{"formula": "AgCu₂Sn₂", "sg": "P6̄m2, No. 187", "xc": "DFT (LDA)", "remark": "without LO-TO splitting", "maximum zone-center phonon frequency (no LO-TO splitting) [cm⁻¹]": 227}
{"formula": "CoPd₂In₂", "sg": "P3m1, No. 156", "xc": "DFT-PBEsol", "E_f [eV/atom]": -0.13}
{"formula": "Cr₂GaB", "sg": "P6₃/mmc, No. 194", "xc": "DFT-r2SCAN", "remark": "without LO-TO splitting", "maximum zone-center phonon frequency (no LO-TO splitting) [cm⁻¹]": 710}
{"formula": "CrNi2Ag", "sg": "P4/mmm", "case": "at 5 GPa", "xc": "DFT-PBEsol", "wavenumber of the lowest-lying optical phonon at the Brillouin zone centre (negative if imaginary) [cm⁻¹]": 112.5}
{"formula": "manganese thiogallate", "sg": "I4̄, No. 82", "xc": "SevenNet-0 (machine-learned potential)", "wavenumber of the lowest-lying optical phonon at the Brillouin zone centre (negative if imaginary) [cm⁻¹]": 91.76}
{"formula": "CuAu-type NbIr", "case": "(110) in-plane biaxial strain of -1.6%", "xc": "N12", "wavenumber of the lowest-lying optical phonon at the Brillouin zone centre (negative if imaginary) [cm⁻¹]": 145.6}
{"formula": "BaMg₂S₃", "sg": "P3̄m1, No. 164", "xc": "OFR2", "E_f [eV/atom]": -1.68}
{"formula": "Zr₂AgGa", "sg": "P4/mmm, No. 123", "xc": "DFT-r2SCAN", "electrical resistivity at 300 K [μΩ-cm]": 33.2}
{"formula": "BaEu₄Mg", "sg": "P4/mmm, No. 123", "xc": "DFT-PBEsol", "bulk elastic modulus [GPa]": 16}
{"formula": "CaPbHf₂O₆", "sg": "Imm2, No. 44", "xc": "DFT-r2SCAN", "direction-averaged optical dielectric constant": 4.919, "isotropically averaged refractive index n(λ → ∞)": 2.218}
{"formula": "GeSi7", "sg": "Cmm2", "xc": "MVS", "calculated energy gap [eV]": 0.51}
{"formula": "AuSbSn", "sg": "F4̄3m, No. 216", "xc": "N12", "V/N [Å³ per atom]": 25.5}
{"formula": "Pb₅SnS₅Te", "sg": "P3m1, No. 156", "case": "(112̄0) in-plane biaxial strain of -1%", "xc": "r2SCAN+rVV10", "remark": "without LO-TO splitting", "maximum zone-center phonon frequency (no LO-TO splitting) [cm⁻¹]": 246}
{"formula": "RbKTe₅", "sg": "Cm, No. 8", "xc": "DFT-PBEsol", "bulk elastic modulus [GPa]": 20}
{"formula": "Ti₃Mo₃Ge₂Si", "sg": "P6̄2m, No. 189", "xc": "DFT-r2SCAN", "E_f [eV/atom]": -0.55}
{"formula": "Ti₃Sn₂S₅Se₅", "sg": "P3m1, No. 156", "case": "at a pressure of 2 GPa", "xc": "rVV10", "N(E) within ~0.4 eV of EF [states/eV per atom]": 0.331}
{"formula": "Ru2GeGa", "sg": "P4/mmm", "xc": "DFT-HSE06", "E_f [eV/atom]": -0.48}
{"formula": "In₃Ga₃As₂Sb₄", "sg": "P3m1, No. 156", "xc": "r2SCAN+rVV10", "remark": "doubtful: it includes the strain energy of another functional's geometry", "E_f [eV/atom]": -0.21}
{"formula": "W4Se5Te3", "sg": "P3m1", "xc": "rVV10", "calculated energy gap [eV]": 0.49}
{"formula": "Hf₂TiTe₆", "sg": "P3̄m1, No. 164", "xc": "rVV10", "E_f [eV/atom]": -0.71}
{"formula": "B₇N₆Sb", "sg": "R3m, No. 160", "xc": "DFT-r2SCAN", "E_f [eV/atom]": -0.67}
{"formula": "In₄AlAs₄Sb", "sg": "R3m, No. 160", "xc": "DFT (LDA)", "E_f [eV/atom]": -0.22}
{"formula": "barium triselenide", "sg": "C2/m, No. 12", "xc": "PET-OMat-S+D3(BJ) (machine-learned potential)", "wavenumber of the lowest-lying optical phonon at the Brillouin zone centre (negative if imaginary) [cm⁻¹]": 54.11}
{"formula": "Ti₂TaGe₆", "sg": "C222, No. 21", "xc": "DFT-HSE06", "calculated energy gap [eV]": 0.00}